{"compound": "Si2O3F2", "space_group": "I-42d", "method": "DD-r2SCANH", "excess of the least direct gap over the band gap by DD-r2SCANH [eV]": 0.00}
{"compound": "rutile-type silicon dioxide", "method": "DD-r2SCANH", "excess of the least direct gap over the band gap by DD-r2SCANH [eV]": 0.00}
{"compound": "Pb₂CdO₂Br₂", "space_group": "C2/m, #12", "method": "DD-r2SCANH with spin-orbit coupling", "excess of the least direct gap over the band gap by DD-r2SCANH [eV]": 0.19}
{"compound": "Ba₃Y₂O₆", "space_group": "I4/mmm, #139", "method": "DD-r2SCANH with spin-orbit coupling", "excess of the least direct gap over the band gap by DD-r2SCANH [eV]": 0.00}
{"compound": "copper silver sulfide", "space_group": "Cmcm, #63", "method": "DD-r2SCANH with spin-orbit coupling", "excess of the least direct gap over the band gap by DD-r2SCANH [eV]": 0.00}
{"compound": "RbP3O8", "space_group": "P1", "method": "DD-r2SCANH with spin-orbit coupling", "excess of the least direct gap over the band gap by DD-r2SCANH [eV]": 0.02}
{"compound": "Si4O7(OH)2", "space_group": "C2/c", "method": "DD-r2SCANH", "excess of the least direct gap over the band gap by DD-r2SCANH [eV]": 0.06}
{"compound": "Cs3AuO3", "space_group": "C2/m", "method": "DD-r2SCANH with spin-orbit coupling", "excess of the least direct gap over the band gap by DD-r2SCANH [eV]": 0.04}
{"compound": "Sr₂CaBr₆", "space_group": "Pnnm, #58", "method": "DD-r2SCANH with spin-orbit coupling", "excess of the least direct gap over the band gap by DD-r2SCANH [eV]": 0.00}
{"compound": "pyrite-type magnesium ditelluride", "space_group": "Pa-3, #205", "method": "DD-r2SCANH with spin-orbit coupling", "excess of the least direct gap over the band gap by DD-r2SCANH [eV]": 0.00}
{"compound": "Sr₂ScSbO₆", "space_group": "P2₁/c, #14", "method": "DD-r2SCANH with spin-orbit coupling", "excess of the least direct gap over the band gap by DD-r2SCANH [eV]": 0.00}
{"compound": "KPbO(BO₃)", "space_group": "Pnma, #62", "method": "DD-r2SCANH with spin-orbit coupling", "excess of the least direct gap over the band gap by DD-r2SCANH [eV]": 0.00}
{"compound": "Sr2PdO3", "space_group": "Immm", "method": "DD-r2SCANH with spin-orbit coupling", "excess of the least direct gap over the band gap by DD-r2SCANH [eV]": 0.29}
{"compound": "Ca₄OCl₆", "space_group": "P6₃mc, #186", "method": "DD-r2SCANH", "excess of the least direct gap over the band gap by DD-r2SCANH [eV]": 0.04}
{"compound": "TlBa₂SbO₆", "space_group": "R-3, #148", "method": "DD-r2SCANH with spin-orbit coupling", "excess of the least direct gap over the band gap by DD-r2SCANH [eV]": 0.00}
{"compound": "Pb3Bi2Si3O12", "space_group": "P21", "method": "DD-r2SCANH with spin-orbit coupling", "excess of the least direct gap over the band gap by DD-r2SCANH [eV]": 0.22}